Calculated properties

DFT-r2SCAN predicts that the (111) surface of Fe2Pd3CuAl6 (P4/mmm) has an E<sub>surf</sub> of 1.7 J m⁻².
r2SCAN+rVV10 predicts that ZrZnBi<sub>2</sub> (No. 59) has a density of 10.00 g/cm^3, a decomposition energy (negative if stable) of 46 meV/atom, a cohesive energy of the solid of 3.45 eV atom⁻¹ and a total density of states (TDOS) at E<sub>F</sub> of 0.45 per eV per atom.
r2SCAN+DMFT at 600 K with a fixed double counting predicts that Zr<sub>8</sub>CoPd<sub>6</sub>Au<sub>2</sub>Pb<sub>8</sub> (No. 111) (double counting: fixed, bands: r2scan, kelvin: 600) has a magnetic-ion share of the DMFT DOS at the gap edge where that share is smaller (0 if gapless or if a wide band sets the gap) of 0.00 %.
DFT-r2SCAN predicts that HfZrFe<sub>4</sub> (No. 216) has a bulk modulus K of 144 GPa.
r2SCAN+U gives BiNi2ScO6 (R3) a shear modulus of 79 GPa and a Young's modulus of elasticity of 205 GPa.
r2SCAN+rVV10 gives CrHfTiO<sub>7</sub> (No. 166) a heat of formation of -2.8 eV atom⁻¹.
DFT-HSE06 gives Li<sub>3</sub>FeN<sub>2</sub> (No. 72) a total magnetic moment per atom of 0.0 μ_B/atom.
DFT-r2SCAN gives the (101) face of Ti<sub>2</sub>V<sub>3</sub>N<sub>5</sub> (No. 12) an E<sub>surf</sub> of 1.4 J m⁻².
the learned potential PET-MAD, at its own relaxed structure and not DFT's predicts that Pb<sub>2</sub>InGaTe<sub>5</sub> (No. 33) has an equilibrium volume predicted by a machine-learned interatomic potential of 36.27 Å³ per atom, a formation energy ΔE<sub>f</sub> with structures relaxed and evaluated by a machine-learned interatomic potential of -0.456 eV atom⁻¹ and an energy relative to competing phases from a machine-learning potential at its own optimized geometries of 31 meV/atom.
PBEsol+DMFT at 600 K, paramagnetic gives V<sub>2</sub>SiO<sub>4</sub> (No. 70) a largest unscreened (instantaneous) local moment along one axis within DMFT of 2.98 Bohr magnetons, a maximum single-axis long-lived local moment of the paramagnetic phase from DMFT of 2.91 Bohr magnetons and a DMFT band gap in the paramagnetic phase of 2.5 eV.
DFT-r2SCAN gives Ba3Sb2P4 (P21) a mean atomic volume of 31 Å³ per atom.
r2SCAN, with a whole hole gives Hf<sub>6</sub>CrMn<sub>3</sub>Ga<sub>2</sub>N<sub>2</sub> (No. 166) (element: N, hole: whole) (remark: may be 1 to 2 eV off in a magnet with no gap) a first inflection point of the N K-edge with a full core hole of 397.0 eV, a N K-edge first-peak energy with a full core hole of 402.3 eV and a position of the nitrogen K-edge absorption maximum in the full core-hole (FCH) approximation of 402.3 eV.